Formula & Space group & System & Method & Remark & Result \\
\hline
molybdenite (MoS$_2$) & #194 & O$_{S}$-V$_{S}$ & DFT-r2SCAN & - & trap level E$_t$ − E$_v$ (0/−1) 0.63 eV \\
O1 S1 Zr1 & #198 & V$_{S}$ & DD-RSH-CAM & further charges may be stable & trap level E$_t$ − E$_v$ (+2/+1) 2.36 eV; trap depth E$_c$ − E$_t$ (+2/+1) 1.48 eV; trap level E$_t$ − E$_v$ (+1/0) 2.77 eV; trap depth E$_c$ − E$_t$ (+1/0) 1.07 eV \\
HfSiO4 & I41/amd & F on O's site next to a vacancy of Hf & DFT-r2SCAN & the host may rearrange around F_O–v_Hf(+2); a lower state of F_O–v_Hf(+2) may be missing; the host may rearrange around F_O–v_Hf(+1) & trap level E$_t$ − E$_v$ (+2/+1) 0.15 eV \\
BaW2TeO9 & P21 & F on O's site, site 2a at 0.01 0.14 0.7 & r²SCAN with HSE06 band edges & - & trap level E$_t$ − E$_v$ (+1/0) 3.57 eV; trap depth E$_c$ − E$_t$ (+1/0) 1.04 eV \\